DFT results

When the complex formed by W incorporated on the In sublattice and a Ga-site vacancy in InGaZnO4 (IGZO) (space group #10) (Ga and Zn ordered in rows, charge +1, spin 1/2, on the In site with 6 O at a mean 2.19 Å, about C1 symmetry, nucleus: In with 6 O at 2.14 to 2.21 Å, 4.85 Å from the atom with the most spin) is calculated with DD-PBE0 on HSE06 geometries (remark: not fully relaxed; the isotropic part lacks core polarization), the ¹¹⁵In isotropic hyperfine constant is -1.38 MHz and the ¹¹⁵In dipolar hyperfine coupling T (A∥ = A_iso + 2T) is 0.13 MHz.
We ran CCSD(T)//ωB97X-D3(BJ) on the gas-phase dissociative ionization e⁻ + SiH2(NHMe2) → SiH2⁺ + HNMe2 + 2 e⁻ (remark: not checked against measurements) and found that its 0 K thermochemical limit for the reaction is 10.52 eV.
We ran r²SCAN ΔSCF on a Zn atom (with a share of the trapped electrons; neighbours O at 1.93, 2.05 and 2.06 Å; nearest metal Zn at 2.50 Å; 3.02 Å from the defect) at interstitial H (charge -1; as a hydroxyl; nearest metals Ga at 2.3 Å, Zn at 2.4 Å, Zn at 2.5 Å, Zn at 2.6 Å and Zn at 2.6 Å) in amorphous mixed oxide of indium, gallium and zinc in the atomic proportions 1:3:6 (remark: not checked against measurements; a learned potential made the glass; metals trap two of the electrons, and in HSE06 such forms are almost never as stable as charge +1; includes a lasting rearrangement of the glass; without the cell's charged background, about 0.2 eV higher per unit of positive charge) and found that its ΔBE(Zn 2p) relative to the Zn mean in the defect-free film is 0.08 eV.
We ran r²SCAN-D4//ωB97X-D3(BJ) on the gas-phase dissociation SO(OH) → S(OH) + O (remark: not checked against measurements) and found that its D_0 is 5.15 eV.
We ran ωB97M-V//r²SCAN+rVV10 on the reaction ZnBr* + F* + SiBr4(g) → ZnBr2* + SiFBr3(g) at a top Zn atom (originally bonded to 5 F) on ZnF2(110) (1.65 nm² cell) (remark: not checked against measurements) and found that its reaction energy of the ligand's uptake is -0.86 eV.
We ran optB88-vdW on rev-vdW-DF2 geometries on an ordered monolayer of the alkene C14H28 (Si-H* + R-CH=CH2 → Si-CH2CH2R*, R = dodecyl) on H-capped Si(111) (every first-layer Si bearing a single H) (molecular coverage 3.91 nm⁻², 2 per periodic cell) (remark: this kind of calculation missed its lab check; such changes were mostly too negative) and found that its change in work function after coating, taken as the vacuum-level step with band bending neglected is -0.75 eV.
We ran ωB97M-V/SMD//B3LYP-D4 on the third intermediate in the aqueous cleavage of the Si-Si bond of SiH(OSiH3)(SiH3)-SiH3 (a cluster model of silicon's native oxide) by F⁻ (3 further explicit waters, etchant at 1 mol/L, associative path; at this point: with the bond broken and a new group on the center) and found that its q_IAO(central Si) is 1.25 e, its intrinsic atomic orbital (IAO) charge of the departing silicon is -0.29 e and its Wiberg bond order of the new Si–F bond is 0.49.
When the reaction O-[C6H15Si]* + MoO2Cl2 → O-MoOCl2(O[C6H15Si])* at a full inhibitor layer of butyl(dimethylamino)dimethylsilane (bound by SiMe2(nBu)(NMe2) + H* → SiC6H15* + C2H7N; 2.1 per nm²) on amorphous SiO2 with 4.1 OH/nm² (supercell area 1.45 nm², p_gas = 10 Pa) is calculated with transition-state theory on HSE06-D3(BJ)//r²SCAN+rVV10 (remark: not checked against measurements; one patch of a glass that a learned potential made; the product can fall back, so it assumes a further step that takes 1 s; the slab has a lower form; with estimated vibrations), the log10(net TOF / s⁻¹) at 250 °C, without competing reactions is -13.8, the log10(net TOF / s⁻¹) at 400 °C, without competing reactions is -10.8 and the log10(net TOF / s⁻¹) at 550 °C, without competing reactions is -10.1.